Simulation summary

Task: estimate the MACE-MPA-0 (machine-learned potential) result for AsAuBa₂ [No. 160].
Answer: lowest ω_opt(Γ) (< 0 if imaginary) 43.71 cm⁻¹